- rhombohedral BaTiO3 (11-20)/Sc2Se3 (001) heterojunction: r2SCAN+rVV10 with HSE06 band edges valence offset (film less substrate) -2.25 eV, conduction offset (film less substrate) 0.17 eV